adsorbate-free Ru(0001), band of the antisymmetric C-H stretch of CH3 bonded to Si (3 modes per cell) at the reacting site after the step SiMe3* → SiMe2* + Me* (earlier: SiMe3(NMe2) dissociates at its bond to NMe2), computational cell 1.0 nm² in area
functional: PBEsol
remark: the product may have lower forms
mean length of the bonds involved in the stretch: 1.103 Å

adsorbate-free Mo(110), band of the Mo-C stretch of C bonded to three Mo, O and W (the lower in wavenumber of 2 such; one mode per cell) at the reacting site after the step W(CO)6 → W(CO)5* + CO*, computational cell 1.1 nm² in area
functional: PBEsol
remark: the product may have lower forms
mean length of the bonds involved in the stretch: 2.256 Å

(110)-oriented silicon with hydrogen surface termination outside the reaction site, band of the Ge-H stretch of GeH3 bonded to Ge (mixed with the Si-H stretch of SiH bonded to three Si; 2 modes per cell) at the reacting site after the step Ge2H6(g) → GeH3* + GeH3* (at two bonded surface atoms (bare Ge and bare Ge)), computational cell 1.3 nm² in area
functional: rev-vdW-DF2
remark: the product may have lower forms
mean length of the bonds involved in the stretch: 1.536 Å

Ir(111), with a quarter layer of O in fcc hollows (2×2), band of the antisymmetric Ru-C stretch of CH bonded to two C and Ru (4 modes per cell) at the reacting site after the step RuCp2 → C10H9Ru* + H* (RuCp2 dissociates at a C-H bond of a ring), 1.0 nm² cell
functional: r2SCAN+rVV10
remark: the product may have lower forms
mean length of the bonds involved in the stretch: 2.193 Å
axial component of the bond's Cartesian interatomic force constant: 5.8 eV/Å²
portion of the band attributable to the stated motion: 69 %

hydroxylated α-Al₂O₃(0001) surface with 15.3 bridging OH groups per nm², band of the O-H stretch of hydrogen-bonded OH bonded to two Al and Ti (the higher in wavenumber of 2 such; one mode per cell) at the reacting site after the step O-SiMe3* + TiCl4 → O-TiCl3* + SiMe3Cl (earlier: SiMe3(NMe2) binds at O-H and loses NMe2 as HNMe2), computational cell 1.4 nm² in area
functional: rev-vdW-DF2
remark: the product may have lower forms
mean length of the bonds involved in the stretch: 0.989 Å

α-cristobalite SiO2(101) with 4.9 single silanols per nm², band of the Si-O stretch of OH bonded to Hf and Si (one mode per cell) at the reacting site before the step O-Hf(OMe)3* + H2S → O-Hf(OMe)2(SH)* + MeOH (earlier: Hf(OMe)4 monomer binds at O-H and loses OMe as MeOH), 1.6 nm² cell
functional: rev-vdW-DF2
mean length of the bonds involved in the stretch: 1.679 Å

adsorbate-free Pt(111), band of the antisymmetric Ru-O stretch of O bonded to Pt and Ru (one mode per cell) at the reacting site after the step RuO4 → RuO3* + O*, computational cell 1.1 nm² in area
functional: r2SCAN+rVV10
remark: the product may have lower forms
mean length of the bonds involved in the stretch: 1.783 Å
axial component of the bond's Cartesian interatomic force constant: 24.4 eV/Å²

adsorbate-free Al(111), band of the antisymmetric C-H stretch of CH3 bonded to Al (2 modes per cell) at the reacting site after the step SiMe3* → SiMe2* + Me* (earlier: SiMe3(NMe2) dissociates at its bond to NMe2), computational cell 1.1 nm² in area
functional: rev-vdW-DF2
remark: the product may have lower forms
mean length of the bonds involved in the stretch: 1.105 Å

Ga₂O₃(010) (β phase, clean surface), band of the Hf-Cl stretch of Cl bonded to Hf (one mode per cell) at the reacting site after the step HfCl4 → HfCl3* + Cl*, computational cell 1.4 nm² in area
functional: r2SCAN+rVV10
remark: other bonds also changed, which the equation doesn't show; the product may have lower forms
mean length of the bonds involved in the stretch: 2.310 Å
axial component of the bond's Cartesian interatomic force constant: 16.1 eV/Å²

a-InGaZnO₄ (6.9 OH/nm²), band of the O-H stretch of hydrogen-bonded OH bonded to In and Zn (one mode per cell) at the reacting site before the step O-H* + AlMe3 → O-AlMe2* + CH4, computational cell 1.2 nm² in area
functional: PBEsol
remark: one small patch, and a learned potential made the glass
mean length of the bonds involved in the stretch: 0.986 Å

bixbyite Y₂O₃(111) hydroxylated to 3.1 bridging OH groups per nm², band of the symmetric Si-C stretch of CH3 bonded to Si (one mode per cell) at the reacting site after the step O-H* + SiMe3(NMe2) → O-SiMe3* + HNMe2, computational cell 1.9 nm² in area
functional: PBEsol
remark: the product may have lower forms
mean length of the bonds involved in the stretch: 1.885 Å

adsorbate-free Rh(111), band of the Rh-O stretch of O bonded to Mo and Rh (2 modes per cell) at the reacting site after the step MoO2Cl2 → MoO2Cl* + Cl*, computational cell 1.0 nm² in area
functional: r2SCAN+rVV10
remark: the product may have lower forms
mean length of the bonds involved in the stretch: 2.104 Å
axial component of the bond's Cartesian interatomic force constant: 5.0 eV/Å²

hydroxylated (001) surface of monoclinic ZrO₂ with 7.5 bridging OH groups per nm², band of the antisymmetric C-H stretch of CH3 bonded to Si (6 modes per cell) at the reacting site after the step O-H* + SiMe3(NMe2) → O-SiMe3* + HNMe2, computational cell 1.1 nm² in area
functional: r2SCAN+rVV10
remark: the product may have lower forms
mean length of the bonds involved in the stretch: 1.095 Å
axial component of the bond's Cartesian interatomic force constant: 29.9 eV/Å²

β-Si₃N₄(0001) surface terminated with 6.0 NH₂ and 6.0 NH per nm², band of the C-C stretch of CH bonded to two C and Ru (mixed with the bend of CH bonded to two C and Ru; 2 modes per cell) at the reacting site after the step N-H* + Ru(EtCp)(dmpd) → N-Ru(EtCp)* + Hdmpd (dmpd = 2,4-dimethylpentadienyl), computational cell 1.5 nm² in area
functional: PBEsol
remark: the product may have lower forms
mean length of the bonds involved in the stretch: 1.440 Å

bare C-type (bixbyite) In₂O₃(111), band of the symmetric Mo-O stretch of O bonded to In and Mo (one mode per cell) at the reacting site after the step MoO2Cl2 → MoO2Cl* + Cl*, computational cell 1.8 nm² in area
functional: PBEsol
remark: other bonds also changed, which the equation doesn't show; the product may have lower forms
mean length of the bonds involved in the stretch: 1.740 Å

AlN(10-10), with one NH2 on each top Al and one H on each top N, band of the Al-N stretch of NH2 bonded to Al and Hf (one mode per cell) at the reacting site after the step N-H* + Hf(NMe2)4 → N-Hf(NMe2)3* + HNMe2, 0.9 nm² cell
functional: r2SCAN+rVV10
remark: the product may have lower forms
mean length of the bonds involved in the stretch: 1.871 Å